Al2O3/GaN(0001), interstitial H (charge -1; 5.0 Å into the amorphous Al2O3 from the interface at the N face (000-1) of GaN; nearest its centre are H at 0.0 Å, Al at 1.8 Å and Al at 2.0 Å) in a stack / PBEsol on HSE06 geometries (remark: atoms' shifts narrowly missed their lab check; one small model of the interface; the glass has partly ordered) / initial-state Al 2p binding-energy shift caused by the defect (one atom 3.0 Å from the defect's centre) -0.31 eV / initial-state O 1s binding-energy shift caused by the defect (one atom 3.0 Å from the defect's centre) -0.27 eV / initial-state O 1s binding-energy shift caused by the defect (one atom 3.2 Å from the defect's centre) -0.28 eV
a-Al2O3 on a-InGaZn4O7, O vacancy with added 2 F (charge 0; 0.9 Å into the amorphous Al2O3 from the interface; nearest its centre are F at 0.8 Å, Al at 1.5 Å and F at 1.7 Å) in a stack / PBEsol on HSE06 geometries (remark: atoms' shifts narrowly missed their lab check; one small model of the interface) / initial-state Al 2p binding-energy shift caused by the defect (one atom 4.3 Å from the defect's centre) -0.03 eV
amorphous Al2O3 sandwiched between TiN(001) electrodes with 5.2 additional O atoms/nm², Al on Ti's site (2.0 Å into the amorphous Al2O3 from the electrode's outer plane; nearest its centre are Al at 0.0 Å, O at 1.8 Å and O at 1.8 Å) in a stack / PBEsol on r²SCAN geometries (remark: atoms' shifts narrowly missed their lab check; one small model of the interface; the stack has a lower, rebuilt form; includes a wider rearrangement of the stack; atoms move off their sites) / initial-state Al 2p binding-energy shift caused by the defect (one atom 2.8 Å from the defect's centre) 0.53 eV / initial-state Ti 2p binding-energy shift caused by the defect (one atom 2.9 Å from the defect's centre, the 3rd highest in value of 3 sorts there) -0.29 eV / initial-state Ti 2p binding-energy shift caused by the defect (one atom 2.9 Å from the defect's centre, the 2nd highest in value of 3 sorts there) 0.02 eV / initial-state Ti 2p binding-energy shift caused by the defect (one atom 2.9 Å from the defect's centre, the highest in value of 3 sorts there) 0.18 eV / initial-state Al 2p binding-energy shift caused by the defect (one atom 3.0 Å from the defect's centre) 0.80 eV / initial-state Al 2p binding-energy shift caused by the defect (one atom 3.1 Å from the defect's centre) 0.29 eV
Al2O3 on In0.5Ga0.5As(001) (cation-term.), O vacancy (charge +2; 4.5 Å into the amorphous Al2O3 from the interface; nearest its centre are O at 1.6 Å, Al at 2.1 Å and Al at 2.2 Å) in a stack / PBEsol on HSE06 geometries (remark: atoms' shifts narrowly missed their lab check; one small model of the interface; the alloy is an ordered stand-in) / initial-state Al 2p binding-energy shift caused by the defect (one atom 2.7 Å from the defect's centre) 0.79 eV / initial-state O 1s binding-energy shift caused by the defect (one atom 2.7 Å from the defect's centre) 1.13 eV / initial-state O 1s binding-energy shift caused by the defect (one atom 2.8 Å from the defect's centre) 0.82 eV / initial-state O 1s binding-energy shift caused by the defect (one atom 2.9 Å from the defect's centre) 1.41 eV / initial-state Al 2p binding-energy shift caused by the defect (one atom 3.0 Å from the defect's centre) 0.93 eV / initial-state Al 2p binding-energy shift caused by the defect (one atom 3.1 Å from the defect's centre) 0.73 eV